{"compound": "FePTe3", "system": "neutral P vacancy in a sheet, 30-atom cell, from the pure elements", "method": "PET-OMat-S (machine-learned potential)", "formation energy [eV]": -0.34}
{"compound": "In2AlSb3", "space_group": "P3m1", "system": "neutral In-on-Al antisite, 24-atom cell, from the pure elements", "method": "PBE+D3", "formation energy [eV]": -0.02}